DFT results

r2SCAN on HSE06 geometries run on monoclinic zirconium oxide (space group P21/c), C(O) center, charge +3, spin 1/2, on the O site with 3 Zr at a mean 2.09 Å, about C1 symmetry, nucleus: Zr with 6 O at 2.06 to 2.21 Å and 1 C at 2.33 Å, 2.33 Å from the atom with the most spin (remark: the isotropic part is numerically unsure by about 3 MHz; the isotropic part lacks core polarization; in a test radical the isotropic part was over 25% off the all-electron value) finished: ⁹¹Zr Fermi contact term A_iso = -4.06 MHz
DD-PBE0 on HSE06 geometries run on HfZrO4 (space group Pc), Si on Hf's site, polar orthorhombic phase, Hf and Zr in alternate (001) planes, charge +1, spin 1/2, about C1 symmetry, nucleus: Zr with 7 O at 2.10 to 2.22 Å, 2.14 Å from the atom with the most spin (remark: the isotropic part is numerically unsure by about 3 MHz; the isotropic part lacks core polarization) finished: ⁹¹Zr Fermi contact term A_iso = 8.01 MHz